Calculated properties

Task: estimate the rMS-RPBEl result for the point defect Nb_Ti in Ti2Hf3Sb3 [P63/mcm] (25% Nb substitution).
Answer: density of states within about 0.4 eV of the Fermi level 0.807 states/eV per atom

Task: estimate the BLYP result for the point defect Sb_Te (next to 5 Pb and 1 Sn) in HgSn2Pb3Te6 [Pm] (site fraction 1/12) (remark: doubtful: the cells may differ in a second way, such as a distortion that only some of them made, so their differences needn't come from the stated change).
Answer: density of states within about 0.4 eV of the Fermi level 0.349 states/eV per atom

Task: estimate the r2SCAN+rVV10 result for Al2Ni3Ca [P6/mmm].
Answer: density of states within about 0.4 eV of the Fermi level 0.418 states/eV per atom

Task: estimate the HISS result for a neutral B vacancy in LaIr4B4 [P42/n] (36-atom cell).
Answer: density of states within about 0.4 eV of the Fermi level 0.276 states/eV per atom

Task: estimate the r2SCAN+SOC result for the point defect As_Si in CuPt2SrSi2 [P-3m1] (site fraction 1/8).
Answer: density of states within about 0.4 eV of the Fermi level 0.343 states/eV per atom

Q: What does HSE06 give for the point defect Rh_Ti in rock-salt titanium monocarbide (site fraction 1/16)?
A: The density of states within about 0.4 eV of the Fermi level is 0.158 states/eV per atom.

Q: What does HSE12 give for a neutral Sc vacancy (next to 6 Cu, 2 Mg and 6 Sc) in MgSc6Cu5 [Cmmm] (36-atom cell)?
A: The density of states within about 0.4 eV of the Fermi level is 0.508 states/eV per atom.

Q: What does LDA give for the point defect Pd_Pt in SnPt3Ca2 [R-3m] (site fraction 1/12)?
A: The density of states within about 0.4 eV of the Fermi level is 0.443 states/eV per atom.

Task: estimate the r2SCAN result for the point defect Ru_Fe in Ni7Co2Fe2Mn [P4/mmm] (site fraction 1/8).
Answer: density of states within about 0.4 eV of the Fermi level 0.611 states/eV per atom, spin polarisation near the Fermi level -47.49 %, net spin moment of the cell 71.01 μB and largest spin moment on one atom 3.644 μB

Q: What does PBEsol give for Hf substituting for Ti in TiW7 [Im-3m] (1 in 4)?
A: The density of states within about 0.4 eV of the Fermi level is 0.439 states/eV per atom.

Task: estimate the r2SCAN result for the point defect Ag_Pd in CdI2-type palladium ditelluride (site fraction 1/9).
Answer: density of states within about 0.4 eV of the Fermi level 0.473 states/eV per atom

Q: What does HSE06 give for the point defect Nb_Sr in cubic perovskite strontium ferrate(IV) (site fraction 1/8) (remark: doubtful: the cell isn't fully relaxed)?
A: The density of states within about 0.4 eV of the Fermi level is 0.044 states/eV per atom, the spin polarisation near the Fermi level is 99.86 %, the net spin moment of the cell is 35 μB and the largest spin moment on one atom is 4.049 μB.

Q: What does rMS-RPBEl give for Pb4ZnCdSn2Te8 [I4/mmm] (remark: doubtful)?
A: The density of states within about 0.4 eV of the Fermi level is 0.210 states/eV per atom.

Q: What does HSE06 give for the point defect v_Ti^0 in AlTi2O [P63/mmc] (32-site supercell)?
A: The density of states within about 0.4 eV of the Fermi level is 0.411 states/eV per atom.

Task: estimate the r2SCAN result for the point defect v_C^0 (site 2 of 3) in Al2Nb2Ti3C3 [R3m] (40-site supercell).
Answer: density of states within about 0.4 eV of the Fermi level 0.394 states/eV per atom

Q: What does PBEsol give for the point defect P_Sn (site 1 of 5) in Sn5Ge11 [Cm] (site fraction 1/15)?
A: The density of states within about 0.4 eV of the Fermi level is 0.149 states/eV per atom.

Q: What does r2SCAN give for the point defect As_Si (site 1 of 5) in Ge8Si5C3 [Cm] (site fraction 1/15)?
A: The density of states within about 0.4 eV of the Fermi level is 0.143 states/eV per atom.

Task: estimate the PBEsol result for the point defect O_i^0 in Ti5Ge3N [P63/mcm] (36-site supercell).
Answer: density of states within about 0.4 eV of the Fermi level 0.525 states/eV per atom

Q: What does OFR2 give for Ga substituting for Cu (site 2 of 3) in eta2-AlCu [C2/m] (20% Ga)?
A: The density of states within about 0.4 eV of the Fermi level is 0.283 states/eV per atom.

Q: What does HSE06 give for the point defect Hf_Sc in AlPt3Sc2 [R-3m] (6.25% Hf substitution)?
A: The density of states within about 0.4 eV of the Fermi level is 0.372 states/eV per atom.

Q: What does r2SCAN give for Pd6Ba2SiAs [R-3m]?
A: The density of states within about 0.4 eV of the Fermi level is 0.344 states/eV per atom.

Q: What does r2SCAN give for a neutral Cu vacancy in Mg4Au3Cu [R-3m] (32-atom cell)?
A: The density of states within about 0.4 eV of the Fermi level is 0.272 states/eV per atom.

Task: estimate the HSE06 result for a neutral Mo vacancy in MoIr5Al4 [P4/mmm] (40-atom cell).
Answer: density of states within about 0.4 eV of the Fermi level 0.224 states/eV per atom

Task: estimate the MS-B86bl result for InCu2Ni [P4/mmm].
Answer: density of states within about 0.4 eV of the Fermi level 0.443 states/eV per atom

Task: estimate the r2SCAN+SOC result for ZnLa3O6 [Cmc21].
Answer: density of states within about 0.4 eV of the Fermi level 0.886 states/eV per atom

Task: estimate the PBEsol result for the point defect Si_Ge (site 2 of 3) in Sn3Ge5 [Fmm2] (site fraction 1/20).
Answer: density of states within about 0.4 eV of the Fermi level 0.098 states/eV per atom

Task: estimate the HSE06 result for the point defect Si_Ga in GaSc3 [Pm-3m] (12.5% Si substitution).
Answer: density of states within about 0.4 eV of the Fermi level 1.113 states/eV per atom

Task: estimate the optB88-vdW result for the point defect Ga_Al^0 (4-fold site) in Al3GaZn4Y2 [P-4m2] (30-site supercell).
Answer: density of states within about 0.4 eV of the Fermi level 0.283 states/eV per atom

Q: What does r2SCAN give for a neutral Pt vacancy (site 3 of 3) in Pt5Pd [P4/mmm] (24-atom cell)?
A: The density of states within about 0.4 eV of the Fermi level is 1.443 states/eV per atom.

Q: What does HSEsol give for Ga substituting for Ge (site 2 of 3) in Ca2Cu3AlGe4 [P-4m2] (12.5% Ga)?
A: The density of states within about 0.4 eV of the Fermi level is 0.207 states/eV per atom.

Q: What does HSE06 give for a neutral Te-on-Ge antisite (site 3 of 4) in Cu2GeTe3 [P1] (24-atom cell)?
A: The density of states within about 0.4 eV of the Fermi level is 0.295 states/eV per atom.

Q: What does HISS give for a neutral H interstitial in Zr6RhAl2 [P-62m] (27-atom cell)?
A: The density of states within about 0.4 eV of the Fermi level is 0.698 states/eV per atom.